Calculated properties

According to PBEsol, In (Im-3m) has an electronic DOS in a window of about ±0.2 eV centered on the Fermi energy of 0.450 states/eV per atom, a mean Fermi speed of 15.40 10⁵ m/s, an elastic stiffness constant C$_{11}$ of 42.49 GPa, an elastic stiffness constant C$_{12}$ of 45.37 GPa and an elastic stiffness constant C$_{44}$ of 12.17 GPa.
According to PBE, SrLi$_2$Ga (#166) has an electronic DOS in a window of about ±0.2 eV centered on the Fermi energy of 0.615 states/eV per atom and a mean Fermi speed of 4.050 10⁵ m/s.
According to WC, Ni$_4$MnFe$_3$ (#139) has an electronic DOS in a window of about ±0.2 eV centered on the Fermi energy of 0.969 states/eV per atom, a spin polarization ratio near the Fermi energy of -22.36 % and a highest spin moment of any atom of 2.887 Bohr magnetons.
According to LDA, Ru2NiAl3 (Cmmm) (-0.75% biaxial strain in the (001) plane) (remark: doubtful: the average over energy may be far from the value at the Fermi level itself, and can even change the other way) has an electronic DOS in a window of about ±0.2 eV centered on the Fermi energy of 0.245 states/eV per atom.
At the LDA level, Ta$_3$Ru$_3$P$_2$ (#6) shows an electronic DOS in a window of about ±0.2 eV centered on the Fermi energy of 0.408 states/eV per atom.
At the PBE level, K$_2$ZrWO$_6$ (#123) shows an electronic DOS in a window of about ±0.2 eV centered on the Fermi energy of 0.099 states/eV per atom.
According to PBE+D2, PdTeSe (#156) (under biaxial strain of +3% in the (0001) plane, other dimensions fixed) has an electronic DOS in a window of about ±0.2 eV centered on the Fermi energy of 0.446 states/eV per atom.
According to PBEsol, Ta$_2$Nb$_4$C$_3$ (#164) (remark: doubtful) has an electronic DOS in a window of about ±0.2 eV centered on the Fermi energy of 0.343 states/eV per atom.
At the TPSS level, rock-salt HfB (Fm-3m) shows an electronic DOS in a window of about ±0.2 eV centered on the Fermi energy of 0.550 states/eV per atom and a mean Fermi speed of 6.824 10⁵ m/s.
According to PBEsol, MoAg (#65) (ε_[100] = -1.5%, uniaxial) has an electronic DOS in a window of about ±0.2 eV centered on the Fermi energy of 0.664 states/eV per atom and a mean Fermi speed of 5.646 10⁵ m/s.
At the PBEsol level, AgIn$_2$Sn$_2$ (#139) (ε_[110] = +1%, uniaxial) shows an electronic DOS in a window of about ±0.2 eV centered on the Fermi energy of 0.418 states/eV per atom and a stress along the uniaxial loading direction (positive for tension) of 0.434 GPa.
At the PBE+D3(BJ) level, 1T-NiTe2 (P-3m1) (-3% uniaxial strain along [0001]) shows an electronic DOS in a window of about ±0.2 eV centered on the Fermi energy of 0.512 states/eV per atom, a mean Fermi speed of 6.055 10⁵ m/s and a stress along the uniaxial loading direction (positive for tension) of -2.169 GPa.
According to PBE, AgFeO2 (R-3m) has an electronic DOS in a window of about ±0.2 eV centered on the Fermi energy of 0.849 states/eV per atom, a mean Fermi speed of 1.154 10⁵ m/s, a spin polarization ratio near the Fermi energy of -91.00 % and a highest spin moment of any atom of 0.959 Bohr magnetons.
According to PBEsol, 2H-metallic silver ((11-20) biaxial strain, ε = +1.5%) has an electronic DOS in a window of about ±0.2 eV centered on the Fermi energy of 0.290 states/eV per atom, a mean Fermi speed of 12.98 10⁵ m/s and a half-trace of the in-plane stress tensor (compression negative) of 2.131 GPa.
At the PBEsol level, bct elemental tin (#139) shows an electronic DOS in a window of about ±0.2 eV centered on the Fermi energy of 0.514 states/eV per atom, a mean Fermi speed of 15.49 10⁵ m/s, an elastic stiffness constant C$_{11}$ of 66.36 GPa, an elastic stiffness constant C$_{12}$ of 49.91 GPa, an elastic stiffness constant C$_{13}$ of 54.08 GPa and an elastic stiffness constant C$_{33}$ of 50.05 GPa.
At the RPBE level, fluorite-type CoSi2 (Fm-3m) (+1% biaxial strain in the (001) plane) shows an electronic DOS in a window of about ±0.2 eV centered on the Fermi energy of 0.369 states/eV per atom, a mean Fermi speed of 7.050 10⁵ m/s, an elastic strain energy of 1.600 meV/atom and a half-trace of the in-plane stress tensor (compression negative) of 1.973 GPa.